* wurtzite AlN, Ge<sub>Al</sub>–Ca<sub>Al</sub>, charge -1, spin 1/2, about C1 symmetry, nucleus: Al with 4 N at 1.81 to 1.92 Å, 3.28 Å from the atom with the most spin: DD-PBE0 on HSE06 geometries (remark: this charge is never the stable one) ²⁷Al C<sub>Q</sub> -4.88 MHz, site spin magnetisation (Voronoi-cell integration) 0.012 electrons
* alpha-Al2O3 (R-3c), Hf on Al's site next to Mg on Al's site, charge +1, spin 1/2, about C1 symmetry, nucleus: Al with 6 O at 1.81 to 2.00 Å, 1.84 Å from the atom with the most spin: PBEsol on HSE06 geometries ²⁷Al C<sub>Q</sub> -3.91 MHz, site spin magnetisation (Voronoi-cell integration) -0.004 electrons